Crystal; Symmetry; System; Functional; Result; measured
DyNiGa4; Cmcm; -; r²SCAN; formation energy -0.57 eV atom⁻¹; -
Na4Ca2MgSi2N6; C2/m; -; r²SCAN; "BTE-calculated LTC along the a axis at 300 K using r2SCAN 6.09 W/(m K); phonon thermal conductivity along b at 300 K from r²SCAN Boltzmann transport calculations 4.03 W/(m K); c-axis lattice thermal conductivity at 300 K from the Boltzmann transport equation with r2SCAN 5.80 W/(m K); r2SCAN BTE mean free path Λ_50 at 50% thermal conductivity accumulation at 300 K 14.3 nm; κ_L (avg., isotopically pure, 300 K, r2SCAN-BTE) 5.61 W/(m K); four-phonon contribution to the total scattering rate of heat-carrying phonons at 300 K (BTE, r2SCAN) 7.0 %"; -
BaSiP2; I-42d; temperature: 600, bands: hse06, carriers: holes, doping: 19; phonons at Γ and the response to a field (r2SCAN); "relative permittivity ε_r (static, AMSET input) 15.1; effective PO phonon energy ħω_PO 28 meV"; -
X2-Lu2SiO5; C2/c; (11-1) surface; r²SCAN; surface energy 1.32 J/m^2; -
1T-WS2; -; -; vdW-DF3-opt2; formation energy -0.61 eV atom⁻¹; WS2 (hexagonal, P63/mmc): formation enthalpy -259.4 kJ/mol, or -0.8962 eV/atom (298 K)
(010)-oriented ScHf2Sn surface; Cmcm; -; r²SCAN; workfunction 3.74 eV; -
Zr6CoGa2; P-62m; -; r²SCAN; formation energy -0.41 eV atom⁻¹; -
CuInGeSe4; I-4; -; HSE06 with spin-orbit coupling; "n-side electron DOS mass 0.23 m0; computed minimum direct gap minus fundamental gap 0.00 eV"; -